Simulation summary

| crystal | symmetry | system | theory | remark | result |
|---|---|---|---|---|---|
| skippenite (Bi2TeSe2) | R-3m, no. 166 | holes | HSE06 + SOC | - | Seebeck coefficient at 900 K (doping 1e+18 per cm³) -42 μV/K; Seebeck coefficient at 900 K (doping 1e+19 per cm³) 43 μV/K |
| RhLaC2 | P41, no. 76 | mobile electrons | r2SCAN + SOC | The undoped crystal's own electrons and holes change the coefficient by 10 μV/K or more up to 10²⁰ per cm³ at 300 K, up to 10²¹ at 600 K and up to 10²¹ at 900 K, and the second set's often at heavier doping and lower temperature too. Those values, of which some even have their sign reversed, hang on the gap, and on giving electrons and holes the same relaxation time. r2SCAN can close a real gap. HSE06 gives these bands a gap of 0.19 eV | Seebeck coefficient at 900 K (doping 1e+20 per cm³) -3 μV/K |
| AuLaSb2 | P4/nmm, no. 129 | holes | HSE06 + SOC | - | Seebeck coefficient at 900 K (doping 1e+18 per cm³) -25 μV/K; Seebeck coefficient at 900 K (doping 1e+19 per cm³) -25 μV/K; Seebeck coefficient at 900 K (doping 1e+20 per cm³) -26 μV/K |
| SnZnMgO4 | Imma, no. 74 | holes | HSE06 + SOC | - | Seebeck coefficient at 900 K (doping 1e+18 per cm³) 884 μV/K; Seebeck coefficient at 900 K (doping 1e+19 per cm³) 685 μV/K; Seebeck coefficient at 900 K (doping 1e+20 per cm³) 487 μV/K; Seebeck coefficient at 900 K (doping 1e+21 per cm³) 292 μV/K |
| α-germanium telluride | R3m, no. 160 | holes | HSE06 + SOC | - | Seebeck coefficient at 900 K (doping 1e+18 per cm³) 110 μV/K |
| RhBa2TeO6 | R-3m, no. 166 | holes | r2SCAN + SOC | The undoped crystal's own electrons and holes change the coefficient by 10 μV/K or more up to 10¹⁸ per cm³ at 900 K, and the second set's often at heavier doping and lower temperature too. Those values hang on the gap, and on giving electrons and holes the same relaxation time. r2SCAN usually makes a gap too narrow. HSE06 gives these bands a gap of 1.47 eV | Seebeck coefficient at 900 K (doping 1e+21 per cm³) 19 μV/K |
| Zr8Y2O19 | P-4m2, no. 115 | mobile electrons | HSE06 + SOC | - | Seebeck coefficient at 900 K (doping 1e+18 per cm³) -559 μV/K; Seebeck coefficient at 900 K (doping 1e+19 per cm³) -361 μV/K; Seebeck coefficient at 900 K (doping 1e+20 per cm³) -174 μV/K |
| hafnium silicon telluride (HfSiTe) | P4/nmm, no. 129 | mobile electrons | r2SCAN + SOC | The undoped crystal's own electrons and holes change the coefficient by 10 μV/K or more up to 10²¹ per cm³ at 300 K, up to 10²¹ at 600 K and up to 10²¹ at 900 K, and the second set's often at heavier doping and lower temperature too. Those values hang on the overlap, and on giving electrons and holes the same relaxation time. r2SCAN can close a real gap. HSE06 gives these bands no gap | Seebeck coefficient at 900 K (doping 1e+21 per cm³) -1 μV/K |
| Ba2LiSi3 | Fddd, no. 70 | holes | HSE06 + SOC | - | Seebeck coefficient at 900 K (doping 1e+18 per cm³) -53 μV/K; Seebeck coefficient at 900 K (doping 1e+19 per cm³) -30 μV/K |
| MgS | P63mc | electrons | HSE06 + SOC | - | Seebeck coefficient at 900 K (doping 1e+18 per cm³) -471 μV/K; Seebeck coefficient at 900 K (doping 1e+19 per cm³) -277 μV/K; Seebeck coefficient at 900 K (doping 1e+20 per cm³) -115 μV/K |
| InSrAs | Pnma, no. 62 | holes | r2SCAN + SOC | The undoped crystal's own electrons and holes change the coefficient by 10 μV/K or more up to 10²⁰ per cm³ at 300 K, up to 10²⁰ at 600 K and up to 10²⁰ at 900 K, and the second set's often at heavier doping and lower temperature too. Those values, of which some even have their sign reversed, hang on the overlap, and on giving electrons and holes the same relaxation time. r2SCAN can close a real gap. HSE06 gives these bands no gap | Seebeck coefficient at 900 K (doping 1e+19 per cm³) -1 μV/K |
| full-Heusler AlNbFe2 | Fm-3m, no. 225 | mobile electrons | HSE06 + SOC | - | Seebeck coefficient at 900 K (doping 1e+18 per cm³) -554 μV/K; Seebeck coefficient at 900 K (doping 1e+19 per cm³) -362 μV/K; Seebeck coefficient at 900 K (doping 1e+20 per cm³) -180 μV/K; Seebeck coefficient at 900 K (doping 1e+21 per cm³) -68 μV/K |
| AgLa3GeS7 | P63, no. 173 | mobile electrons | HSE06 + SOC | - | Seebeck coefficient at 900 K (doping 1e+21 per cm³) -88 μV/K |
| ZnCaGe | P-6m2, no. 187 | mobile electrons | HSE06 + SOC | - | Seebeck coefficient at 900 K (doping 1e+18 per cm³) 0 μV/K; Seebeck coefficient at 900 K (doping 1e+20 per cm³) -2 μV/K; Seebeck coefficient at 900 K (doping 1e+21 per cm³) -9 μV/K |
| Ag3AsSe4 | I-42m | holes | HSE06 + SOC | - | Seebeck coefficient at 900 K (doping 1e+18 per cm³) -85 μV/K; Seebeck coefficient at 900 K (doping 1e+19 per cm³) 462 μV/K; Seebeck coefficient at 900 K (doping 1e+20 per cm³) 337 μV/K; Seebeck coefficient at 900 K (doping 1e+21 per cm³) 168 μV/K |
| LaPdP | P63/mmc | holes | r2SCAN + SOC | The undoped crystal's own electrons and holes change the coefficient by 10 μV/K or more up to 10²⁰ per cm³ at 300 K, up to 10²¹ at 600 K and up to 10²¹ at 900 K, and the second set's often at heavier doping and lower temperature too. Those values, of which some even have their sign reversed, hang on the overlap, and on giving electrons and holes the same relaxation time. r2SCAN can close a real gap. HSE06 gives these bands no gap | Seebeck coefficient at 900 K (doping 1e+18 per cm³) -6 μV/K; Seebeck coefficient at 900 K (doping 1e+19 per cm³) -6 μV/K |